1. YHfZrTi (space group Cm, monoclinic): PW91 mean density of states in a window of roughly ±0.4 eV centred on E$_F$ 1.250 states/eV per atom
2. Hf$_2$ZrVN$_4$ (space group Cmmm, orthorhombic): DFT (PBE) mean density of states in a window of roughly ±0.4 eV centred on E$_F$ 0.382 states/eV per atom, spin polarization near the Fermi level 9.46 %, largest single-site spin moment (m$_{max}$) 1.246 Bohr magnetons
3. rhombohedral Sb (space group R-3m), under +1.5% of biaxial strain in the (0001) plane: r2SCAN meta-GGA mean density of states in a window of roughly ±0.4 eV centred on E$_F$ 0.214 states/eV per atom
4. MoB$_2$ (molybdenum diboride) (space group P6$_3$/mmc, hexagonal), substitutional C on the B site (CB) (site 2 of 3), 12.5% C-doped: DFT (PBEsol) mean density of states in a window of roughly ±0.4 eV centred on E$_F$ 0.416 states/eV per atom